Task: estimate the GGA-PBEsol result for Gd2CoAl4Si2 [I4/mmm] (+3% shear strain between [110] and [001]).
Answer: density of electronic states g(E) within roughly 0.2 eV on either side of the Fermi level 0.375 states/eV per atom, electron spin polarization in an energy window around EF -27.16 %, maximum atom-resolved spin moment 6.829 μB, ΔE vs. the undeformed cell 2.940 meV per atom and σ_shear 1.767 GPa

Task: estimate the TASK result for TiSnPtTe6 [R3].
Answer: density of electronic states g(E) within roughly 0.2 eV on either side of the Fermi level 0.493 states/eV per atom